{"formula": "tetragonal RbFe2Bi2", "sg": "I4/mmm, no. 139", "case": "magnetic moments reversed on every other (100) plane", "xc": "GGA-PBEsol", "density of states within about 0.4 eV of the Fermi level [states/eV per atom]": 0.896, "largest spin moment on one atom [μB]": 2.309, "energy relative to the ferromagnetic start [meV per Fe atom]": 244.2}
{"formula": "Ti8Mo4CN3", "sg": "P-3m1", "xc": "r²SCAN", "density of states within about 0.4 eV of the Fermi level [states/eV per atom]": 0.836}
{"formula": "orthorhombic SRO (SrRuO3)", "sg": "Pnma, no. 62", "case": "+2.4% (100) biaxial strain", "xc": "r²SCAN", "density of states within about 0.4 eV of the Fermi level [states/eV per atom]": 0.843, "energy relative to the unstrained cell [meV/atom]": 10.59, "mean in-plane stress, positive in tension [GPa]": 6.148}
{"formula": "W4SeTe7", "sg": "Pm", "case": "+4.5% biaxial strain in the (001) plane", "xc": "PBE+D3(BJ)", "density of states within about 0.4 eV of the Fermi level [states/eV per atom]": 0.352, "energy relative to the unstrained cell [meV/atom]": 47.64, "mean in-plane stress, positive in tension [GPa]": 6.592}
{"formula": "monoclinic ordered Sn0.5Ge0.5", "sg": "Pm, no. 6", "case": "+3.38% [010]/[001] shear strain", "xc": "vdW-DF-cx", "density of states within about 0.4 eV of the Fermi level [states/eV per atom]": 0.089, "energy relative to the unstrained cell [meV/atom]": 2.735, "shear stress [GPa]": 0.848}
{"formula": "hexagonal Ti12In2GaSn", "sg": "P-6m2, no. 187", "xc": "GGA-PBEsol", "density of states within about 0.4 eV of the Fermi level [states/eV per atom]": 1.144}
{"formula": "hexagonal VTaSe4", "sg": "P-6m2, no. 187", "case": "magnetic moments reversed on every other (10-10) plane", "xc": "vdW-DF-cx", "remark": "doubtful", "density of states within about 0.4 eV of the Fermi level [states/eV per atom]": 0.732}
{"formula": "hexagonal BaScIr6Si4", "sg": "P6/mmm, no. 191", "xc": "r²SCAN", "remark": "doubtful", "density of states within about 0.4 eV of the Fermi level [states/eV per atom]": 0.317}
{"formula": "Nb7Co6 μ phase", "case": "+1.5% (0001) biaxial strain", "xc": "r²SCAN", "density of states within about 0.4 eV of the Fermi level [states/eV per atom]": 1.029}
{"formula": "monoclinic PtSTe", "sg": "Cm, no. 8", "case": "uniaxial [010] strain of -1.5%", "xc": "GGA-PBEsol", "density of states within about 0.4 eV of the Fermi level [states/eV per atom]": 0.296, "energy relative to the unstrained cell [meV/atom]": 1.656, "uniaxial stress, positive in tension [GPa]": -1.654}
{"formula": "Hf3NbO8", "sg": "Amm2", "xc": "revTPSS", "remark": "doubtful", "density of states within about 0.4 eV of the Fermi level [states/eV per atom]": 0.303}
{"formula": "hexagonal Sr2Pd5Cd5", "sg": "P-6m2, no. 187", "xc": "PW91", "density of states within about 0.4 eV of the Fermi level [states/eV per atom]": 0.399}
{"formula": "cubic spinel CuRh2O4", "case": "+0.5% (001) biaxial strain", "xc": "revPBE", "remark": "doubtful", "density of states within about 0.4 eV of the Fermi level [states/eV per atom]": 0.668}
{"formula": "orthorhombic MnFe2Co4Ni5", "sg": "Pmmm, no. 47", "case": "at a pressure of 12 GPa", "xc": "GGA-PBEsol", "density of states within about 0.4 eV of the Fermi level [states/eV per atom]": 1.049, "spin polarisation near the Fermi level [%]": -3.81, "largest spin moment on one atom [μB]": 2.618}
{"formula": "hexagonal Al3V3N8", "sg": "P-6, no. 174", "case": "+1.5% [1-100]/[0001] shear strain", "xc": "LDA", "remark": "doubtful", "density of states within about 0.4 eV of the Fermi level [states/eV per atom]": 0.166}
{"formula": "TiCo", "sg": "P4/mmm", "case": "at 9 GPa", "xc": "LDA", "density of states within about 0.4 eV of the Fermi level [states/eV per atom]": 1.201, "largest spin moment on one atom [μB]": 0.000}
{"formula": "tetragonal Pb3SnRu2O9", "sg": "P4/mmm, no. 123", "case": "+1.5% (110) biaxial strain", "xc": "GGA-PBEsol", "remark": "doubtful: the average over energy may be far from the value at the Fermi level itself, and can even change the other way", "density of states within about 0.4 eV of the Fermi level [states/eV per atom]": 0.389, "spin polarisation near the Fermi level [%]": -16.33}
{"formula": "trigonal NiIrCo", "sg": "P3m1, no. 156", "case": "+4.5% [0001]/[11-20] shear strain", "xc": "GGA-PBE", "remark": "doubtful", "density of states within about 0.4 eV of the Fermi level [states/eV per atom]": 1.351, "largest spin moment on one atom [μB]": 1.749}
{"formula": "trigonal NbSnSSe3", "sg": "P3m1, no. 156", "xc": "optB88-vdW", "density of states within about 0.4 eV of the Fermi level [states/eV per atom]": 0.577}
{"formula": "MoReS2Te2", "sg": "Pm", "case": "at 8 GPa", "xc": "r2SCAN+rVV10", "remark": "doubtful: the average over energy may be far from the value at the Fermi level itself, and can even change the other way", "density of states within about 0.4 eV of the Fermi level [states/eV per atom]": 0.214}
{"formula": "monoclinic NbMo3S6Se2", "sg": "Pm, no. 6", "xc": "r2SCAN+D3(BJ)", "remark": "doubtful", "density of states within about 0.4 eV of the Fermi level [states/eV per atom]": 0.244}
{"formula": "monoclinic Ta3VO8", "sg": "P2/m, no. 10", "case": "ε_biax = +2% in the (001) plane, all other strains zero", "xc": "GGA-PBE", "density of states within about 0.4 eV of the Fermi level [states/eV per atom]": 0.451, "spin polarisation near the Fermi level [%]": 32.77, "largest spin moment on one atom [μB]": 2.149, "mean in-plane stress, positive in tension [GPa]": 7.634}
{"formula": "orthorhombic NbV3O8", "sg": "C222, no. 21", "xc": "GGA-PBEsol", "density of states within about 0.4 eV of the Fermi level [states/eV per atom]": 0.593, "spin polarisation near the Fermi level [%]": 94.12}
{"formula": "V5B2Si T2 phase", "xc": "optB88-vdW", "density of states within about 0.4 eV of the Fermi level [states/eV per atom]": 0.498}
{"formula": "Hf3NbTi2C6", "sg": "C2/m", "case": "-0.5% biaxial strain in the (001) plane", "xc": "GGA-PBE", "density of states within about 0.4 eV of the Fermi level [states/eV per atom]": 0.202, "energy relative to the unstrained cell [meV/atom]": 1.039, "mean in-plane stress, positive in tension [GPa]": -2.798}
{"formula": "Zr5Bi3As", "sg": "P63/mcm", "xc": "WC", "density of states within about 0.4 eV of the Fermi level [states/eV per atom]": 0.621}
{"formula": "hexagonal LaPt2Zn", "sg": "P6_3/mmc, no. 194", "xc": "GGA-PBE", "remark": "doubtful: the average over energy may be far from the value at the Fermi level itself, and can even change the other way", "density of states within about 0.4 eV of the Fermi level [states/eV per atom]": 0.456}
{"formula": "cubic Sc4Co7Ge6", "sg": "Im-3m, no. 229", "xc": "GGA-PBEsol", "density of states within about 0.4 eV of the Fermi level [states/eV per atom]": 0.588}
{"formula": "orthorhombic ordered Nb0.5Ta0.5MoS4", "sg": "Imm2, no. 44", "xc": "optB88-vdW", "density of states within about 0.4 eV of the Fermi level [states/eV per atom]": 0.352}
{"formula": "hexagonal HfCo6Ge4Si2", "sg": "P-6m2, no. 187", "case": "ε_biax = +2% in the (11-20) plane, all other strains zero", "xc": "r²SCAN", "density of states within about 0.4 eV of the Fermi level [states/eV per atom]": 0.594, "energy relative to the unstrained cell [meV/atom]": 15.23, "mean in-plane stress, positive in tension [GPa]": 9.448}
{"formula": "CoFe", "sg": "R-3m", "xc": "GGA-PBEsol", "density of states within about 0.4 eV of the Fermi level [states/eV per atom]": 1.342, "spin polarisation near the Fermi level [%]": -19.39, "largest spin moment on one atom [μB]": 2.255, "expt.": "CoFe (Pm-3m): ordered moment 2.9 μB (for Fe, ordered alloy, neutron diffraction and magnetometer)"}
{"formula": "Hf5C5O2", "sg": "C2/m", "xc": "WC", "density of states within about 0.4 eV of the Fermi level [states/eV per atom]": 0.156}